Crystal  System  Method  Remark  Arrhenius desorption activation energy of the intact molecule at 250 °C [eV]  log10 of the prefactor of molecular desorption in s⁻¹ at 250 °C  log10(k_des/s⁻¹) for molecular desorption at 150 °C  log10(k_des/s⁻¹) for molecular desorption at 250 °C  log10(k_des/s⁻¹) for molecular desorption at 350 °C
amorphous HfO2 with 6.7 OH/nm²  diethylzinc adsorbed on a full inhibitor layer of aniline (bound by aniline + OH* → C6H6N* + H2O; 4.2 per nm²), less one molecule per cell,, surface cell area 1.19 nm²  transition-state theory on r2SCAN+rVV10  not checked against measurements; one patch of a glass that a learned potential made; with estimated vibrations  0.69  17.0  8.8  10.4  11.4